Computed values

With rev-vdW-DF2, we obtain for the reaction SiCH2CHCH2* → CH2CHCH2* + Si* on Si-terminated MnP-type RhSi(011) (axes b < a < c) (remark: not checked against measurements) a surface reaction energy ΔE, each adsorbate in its own cell of -0.01 eV.